Computed values

Ti2NbCu12 [I4/m] (at 15 GPa) was studied in HSE06 hybrid DFT, where its volume per atom equals 11.8 Å³/atom.
Within MACE-MPA-0 (machine-learned potential), Al5Ni6Ge [Cmmm] is found to have a Hill shear modulus of 55.10 GPa, an E_VRH of 148.8 GPa, a polycrystalline Poisson's ratio ν (Hill average) of 0.351, a polycrystalline longitudinal elastic wave velocity v_l of 6.114 km/s, a speed of sound (shear waves, polycrystal) of 2.933 km/s and a Θ_D (elastic) of 427.8 K.
Within BEEF-vdW, V7Rh [Im-3m] is found to have a volume per atom of 13.4 Å³/atom.
Within OFR2, GaNiPdAu [Pmmm] is found to have a R(589 nm) of 63.69 %, an index of refraction at 589 nm of 2.934, an optical constant k at λ = 589 nm of 4.104, an index of refraction at 193 nm of 1.516 and an optical constant k at λ = 193 nm of 1.849.